DFT results

We ran r²SCAN on SrAu2ZnGa in I-4m2 (remark: metallic, and in good metals electrons carry most of the heat) and found that its Pugh ratio (K/G) is 4.54, its longitudinal sound velocity is 3.18 km/s, its transverse speed of sound is 1.31 km/s, its average sound velocity is 1.48 km/s, its Debye temperature θD is 159 K and its theoretical minimum κL is 0.42 W/(m·K).

We ran r²SCAN on ordered Sr0.8Ca0.2F2 in I4/m and found that its Pugh ratio (K/G) is 2.12, its longitudinal sound velocity is 5.51 km/s, its transverse speed of sound is 2.97 km/s, its average sound velocity is 3.31 km/s, its Debye temperature θD is 394 K and its theoretical minimum κL is 1.0 W/(m·K).

We ran r²SCAN on Sc2RuCu2 in I4/mmm (remark: metallic, and in good metals electrons carry most of the heat) and found that its Pugh ratio (K/G) is 2.09, its longitudinal sound velocity is 5.49 km/s, its transverse speed of sound is 2.97 km/s, its average sound velocity is 3.31 km/s, its Debye temperature θD is 395 K and its theoretical minimum κL is 1.0 W/(m·K).

When BaAgAu2Ga in I-4m2 is calculated with r²SCAN (remark: metallic, and in good metals electrons carry most of the heat), the Pugh ratio (K/G) is 5.31, the longitudinal sound velocity is 2.90 km/s, the transverse speed of sound is 1.12 km/s, the average sound velocity is 1.28 km/s, the Debye temperature θD is 132 K and the theoretical minimum κL is 0.35 W/(m·K).